DFT results

Within HSE06 on r2SCAN geometries, bismuth-doped InP (F-43m) with a dopant concentration of 6.1×10²⁰ atoms/cm³ (3.12% of the phosphorus replaced) (periodic impurity array (q = 0), undoped r2SCAN+rVV10 latt. params., w/o SOC) (remark: not checked against measurements) is found to have a mean energy of the Bi p level in the valence band (above the valence band edge) of -0.75 eV, a bottom of the Bi p level in the valence band (above the valence band edge) of -0.75 eV, a top of the Bi p level in the valence band (above the valence band edge) of -0.75 eV, a filling of the Bi p level in the valence band of 100 % and a share on Bi of the Bi p level in the valence band of 26 %.